Calculated properties

Ta(110)/Cu(111) bcc/fcc interface, most stable of 3 small samples, stacked bottom to top, 10:14 surface unit cells, max. strain 1.6%, 9° twist between close-packed directions, the two interfacial planes randomly intermixed (~50% of atoms exchanged)
functional: RPBE
remark: the same calculation in r2SCAN missed its lab check; the mixing is imposed, and needn't be stable
work of adhesion (between the lower Ta and the upper Cu, including the energy of unmixing): 2.02 J/m²

hcp Ru(0001)/CsCl-type RuAl(110) interface, stacking listed from the bottom, 10:5 coincidence supercell, up to 2.5% strain, close-packed rows aligned
functional: r²SCAN
remark: this method missed its lab check; an idealized interface; it has moments that may be an artifact
work of adhesion (between the lower Ru and the upper RuAl): 4.64 J/m²

the C11b MoSi2(110) / C54 TiSi2(001) junction, listed from the bottom up, strained by up to 2.8%, close-packed rows parallel, with a the shortest axis and c the longest
functional: RPBE
remark: the same calculation in r2SCAN missed its lab check; an idealized interface
work of adhesion (between the lower MoSi2 and the upper TiSi2): 3.64 J/m²

hcp Ru(0001)/CsCl-type RhAl(110) interface, stacking listed from the bottom, 15:8 coincidence supercell, up to 1.9% strain, close-packed rows aligned
functional: RPBE
remark: the same calculation in r2SCAN missed its lab check; an idealized interface
work of adhesion (between the lower Ru and the upper RhAl): 3.32 J/m²

the coincidence interface of Mo(110) with O-terminated α-quartz SiO2(0001), matched at 17:6 surface cells, rotated by 4.7°, SiO2 strained by -0.9% and -4.3%
functional: PBEsol
remark: the same calculation in r2SCAN missed its lab check; an idealized interface; the partner is strained, as a thick film wouldn't be; the partner has distorted; the bare oxygen-rich face may have a lower form
work of adhesion: 5.83 J/m²
work of separation (each face keeping its interfacial atoms): 5.93 J/m²

fcc Ir(111) / 6 atomic planes of Ta-terminated anti-CdI2-type Ta2N(0001) / fcc Ir(111) junction, bottom/middle/top, surface cell ratio 9:7:9, ε_max = 0.2%, in-plane rotation of close-packed rows between adjacent crystals 19° (lower interface), 19° (upper interface), leads co-oriented
functional: r²SCAN
remark: this method missed its lab check; an idealized interface
work of adhesion (between the Ta2N and the upper Ir): 5.93 J/m²

fcc Cu(111) / Al3-terminated C15 Al2La(111) junction, stack order bottom → top, 16:3 coincidence-lattice match, strained by at most 0.8%, twist angle 30° between consecutive crystals' close-packed rows
functional: RPBE
remark: the same calculation in r2SCAN missed its lab check; an idealized interface; a lower structure may exist
work of adhesion (between the lower Cu and the upper Al2La): 1.97 J/m²

CsCl-type IrAl(110) / 4 atomic planes of hcp Ru(0001) / CsCl-type IrAl(110) junction, bottom-up layer order, 5:10:5 surface-cell ratio, up to 3.2% applied strain, close-packed rows parallel
functional: PBEsol
remark: the same calculation in r2SCAN missed its lab check; an idealized interface
work of adhesion (between the Ru and the upper IrAl): 4.40 J/m²

body-centred cubic Mo(110) contact with a 11-atomic-layer rocksalt-structure TiN(111) interlayer, N-terminated, bottom-up layer order, 10:9:10 surface-cell ratio, up to 0.9% applied strain, close-packed rows parallel
functional: r²SCAN
remark: this method missed its lab check; an idealized interface
work of adhesion (between the TiN and the upper Mo): 4.58 J/m²

bcc W(110) / Ir2Si-terminated MnP-type IrSi(101) junction, stacking listed from the bottom, 15:4 coincidence supercell, up to 2.4% strain, close-packed rows aligned
functional: RPBE
remark: the same calculation in r2SCAN missed its lab check; an idealized interface; a lower structure may exist
work of adhesion (between the lower W and the upper IrSi): 3.61 J/m²

the CsCl-type RuAl(110) / 4 atomic planes of bcc W(110) / CsCl-type RuAl(110) junction, listed from the bottom up, matched at 2:4:2 surface cells, strained by up to 3.9%, close-packed rows parallel
functional: RPBE
remark: the same calculation in r2SCAN missed its lab check; an idealized interface
work of adhesion (between the W and the upper RuAl): 4.99 J/m²

bcc W(110) / FeB-type TiSi(010) junction, stack order bottom → top, 9:2 coincidence-lattice match, strained by at most 2.5%, twist angle 4° between consecutive crystals' close-packed rows
functional: PBEsol
remark: the same calculation in r2SCAN missed its lab check; an idealized interface
work of adhesion (between the lower W and the upper TiSi): 4.32 J/m²

coincidence interface of tetragonal WSi2(110) with Si-terminated 3C-SiC(111), lattices matched 4:9 by surface cells, in-plane rotation 0.2°, SiC lattice strained to fit by -1.7% and -2.5%
functional: RPBE
remark: the same calculation in r2SCAN missed its lab check; an idealized interface
work of adhesion: 3.14 J/m²

fcc/C40 interface with Cu(111) ∥ VSi2(0001), stacking listed from the bottom, 3:1 coincidence supercell, up to 1.7% strain, close-packed rows aligned
functional: r²SCAN
remark: this method missed its lab check; an idealized interface
work of adhesion (between the lower Cu and the upper VSi2): 2.70 J/m²

the coincidence interface of Mo(110) with Si-terminated 3C-SiC(111), matched at 6:5 surface cells, rotated by 19.5°, SiC strained by 2.3% and 0.2%
functional: RPBE
remark: the same calculation in r2SCAN missed its lab check; an idealized interface; its electronic or magnetic state is unsure
work of adhesion: 3.32 J/m²
work of separation (each face keeping its interfacial atoms): 3.70 J/m²

coincidence interface of Cu(111) with Mo(110), 10:8 interface supercell, azimuthal rotation 5.3°, misfit strain of 0.3% and -1.7% taken up by Mo
functional: r2SCAN+rVV10
remark: the same calculation in r2SCAN missed its lab check; an idealized interface
work of adhesion: 4.22 J/m²

metal/barrier/metal stack of fcc Cu(111), 4 atomic planes of NaCl-structure HfN(001), and fcc Cu(111), in bottom-up order, commensurate supercell of 15:8:15 surface cells, at most 1.8% strain, no twist between close-packed rows, electrodes mutually aligned
functional: RPBE
remark: the same calculation in r2SCAN missed its lab check; an idealized interface
work of adhesion (between the HfN and the upper Cu): 1.28 J/m²

bcc W(110) / Pd3Si-terminated Fe2P-type Pd2Si(0001) junction, stack order bottom → top, 21:4 coincidence-lattice match, strained by at most 1.9%, twist angle 14° between consecutive crystals' close-packed rows
functional: PBEsol
remark: the same calculation in r2SCAN missed its lab check; an idealized interface
work of adhesion (between the lower W and the upper Pd2Si): 3.94 J/m²

the fcc Cu(111) / C11b MoSi2(110) junction, listed from the bottom up, matched at 3:1 surface cells, strained by up to 1.7%, close-packed rows parallel
functional: RPBE
remark: the same calculation in r2SCAN missed its lab check; an idealized interface
work of adhesion (between the lower Cu and the upper MoSi2): 2.22 J/m²

Mo(110)/ZrN(001)/Mo(110) stack (bcc Mo, 4 atomic planes of rocksalt ZrN), layers given from bottom to top, coincidence supercell of 6:4:6 surface cells, strain ≤ 2%, close-packed directions rotated by 11° then 11° from one crystal to the next
functional: RPBE
remark: the same calculation in r2SCAN missed its lab check; an idealized interface
work of adhesion (between the ZrN and the upper Mo): 1.81 J/m²

the bcc W(110) / 1 atomic plane of bcc Ta(110) / bcc W(110) junction, listed from the bottom up, strained by up to 2.7%, close-packed rows parallel
functional: PBEsol
remark: the same calculation in r2SCAN missed its lab check; an idealized interface
work of adhesion (between the Ta and the upper W): 6.68 J/m²

the CsCl-type NiAl(110) / 4 atomic planes of hcp Ru(0001) / CsCl-type NiAl(110) junction, listed from the bottom up, matched at 7:13:7 surface cells, strained by up to 1.4%, close-packed rows parallel
functional: RPBE
remark: the same calculation in r2SCAN missed its lab check; an idealized interface
work of adhesion (between the Ru and the upper NiAl): 3.42 J/m²

coincidence interface of B20 CoSi(001) with Ti(0001), 6:15 interface supercell, azimuthal rotation 0°, misfit strain of 3.4% and -0.5% taken up by Ti
functional: PBEsol
remark: the same calculation in r2SCAN missed its lab check; an idealized interface; the partner is strained, as a thick film wouldn't be; the partner has distorted; the interface was relaxed in a higher electronic state; its electronic or magnetic state is unsure
work of adhesion: 4.31 J/m²

fcc Cu(111) / Mo-terminated A15 Mo3Si(001) junction, stack order bottom → top, 17:4 coincidence-lattice match, strained by at most 1.9%, twist angle 7° between consecutive crystals' close-packed rows
functional: RPBE
remark: the same calculation in r2SCAN missed its lab check; an idealized interface; a lower structure may exist
work of adhesion (between the lower Cu and the upper Mo3Si): 2.85 J/m²